With HSE06, we obtain for the point defect B_N in zincblende BN (charge +3, spin 1/2, about C1 symmetry, nucleus: B with 2 N at 1.58 to 1.70 Å and 3 B at 1.67 to 1.87 Å, part of the defect and with the most spin) (remark: this charge is never the stable one; in a test radical the isotropic part was over 25% off the all-electron value) an isotropic ¹¹B hyperfine coupling constant of 29.3 MHz and a ¹¹B anisotropic hyperfine constant b (A∥ = a + 2b) of 33.3 MHz.